DFT results

lithium thallium vanadium oxide Li$_{3}$TlV$_{2}$O$_{6}$ (Pc) / PBE+U / total magnetic moment per atom 0.17 μB per atom
zirconium titanium nitride ZrTi$_{5}$N$_{6}$ (C2/m), -3% equibiaxial strain in (001) / PBE / lattice parameter along the a axis 15.36 Å / cell parameter along the b axis 2.960 Å / lattice parameter c 5.381 Å / D$_{calc}$ 5.962 g/cm^3 / nearest-neighbor distance averaged over all atoms 2.085 Å / shortest center-to-vertex distance in the N coordination polyhedron 2.057 Å